Computed values

crystal & space group & case & method & result \\
\hline
Ge1 Mg2 N4 Si1 & #7 & +1.5% axial strain along [001] at fixed cross-section & SevenNet-l3i5 (machine-learned potential) & energy relative to the unstrained cell 2.190 meV/atom; uniaxial stress, positive in tension 4.041 GPa \\
AlBAs2 & I212121 & -2% uniaxial strain along [001] & MACE-MPA-0 (machine-learned potential) & energy relative to the unstrained cell 1.430 meV/atom; uniaxial stress, positive in tension -1.223 GPa \\
ordered Sc0.75Al0.25N & #166 & +1.5% isotropic strain within the (10-10) plane & PBEsol & energy relative to the unstrained cell 6.584 meV/atom; mean in-plane stress, positive in tension 6.851 GPa \\
Ge6 Si5 Sn1 & #25 & +0.75% [010] uniaxial strain & GFN1-xTB (tight binding) & energy relative to the unstrained cell 0.426 meV/atom; uniaxial stress, positive in tension 0.737 GPa \\
sodium nitrite (NaNO2) & #44 & -1.2% isotropic strain within the (100) plane & PBE+D4 & energy relative to the unstrained cell 0.813 meV/atom; mean in-plane stress, positive in tension -0.801 GPa \\
Na2CO3 & C2/m & +3% uniaxial strain along [001], other dimensions held & PBEsol & energy relative to the unstrained cell 1.571 meV/atom; uniaxial stress, positive in tension 1.810 GPa \\
GeSnI4 & - & sheet, +0.75% biaxial strain in its plane & PET-OMAD-S+D3(BJ) (machine-learned potential) & energy relative to the unstrained cell 0.465 meV/atom; mean in-plane stress, positive in tension 0.187 N/m \\
zinc-blende gallium(III) antimonide & #216 & +2% [110] uniaxial strain & PBE & energy relative to the unstrained cell 2.464 meV/atom; uniaxial stress, positive in tension 1.395 GPa \\
As2 Ga3 Sb1 & #156 & +4.5% [11-20]/[1-100] shear strain & SevenNet-0+D3(BJ) (machine-learned potential) & energy relative to the unstrained cell 3.407 meV/atom; shear stress 0.980 GPa \\
copper indium oxide (CuInO2) & #156 & -1.5% isotropic strain within the (0001) plane & MACE-MPA-0 (machine-learned potential) & energy relative to the unstrained cell 4.044 meV/atom; mean in-plane stress, positive in tension -3.019 GPa \\
Mo1 S3 Se3 W2 & - & 2D sheet, biaxially strained in plane by +3% & Stillinger-Weber (force field) & energy relative to the unstrained cell 22.37 meV/atom; mean in-plane stress, positive in tension 3.752 N/m \\
Ge1 Mg1 O5 Ti1 & #38 & -1.2% isotropic strain within the (010) plane & SevenNet-l3i5 (machine-learned potential) & energy relative to the unstrained cell 2.316 meV/atom; mean in-plane stress, positive in tension -2.763 GPa \\
cubic CsPbF3 & Pm-3m & -1.5% biaxial strain in the (001) plane & PBE & energy relative to the unstrained cell 3.868 meV/atom; mean in-plane stress, positive in tension -1.492 GPa \\
Co1 Fe2 Ni1 & #25 & +1.2% [001]/[010] shear strain & SevenNet-0 (machine-learned potential) & energy relative to the unstrained cell 0.104 meV/atom; shear stress 0.253 GPa \\
24R-SiC & R3m & +1.2% uniaxial strain along [1-100] & PBE & energy relative to the unstrained cell 2.102 meV/atom; uniaxial stress, positive in tension 5.401 GPa \\
GeSi3O8 & C2/m & +1.5% biaxial strain in the (100) plane, other dimensions held & rigid-ion Morse (force field) & energy relative to the unstrained cell 8.802 meV/atom; mean in-plane stress, positive in tension 10.57 GPa \\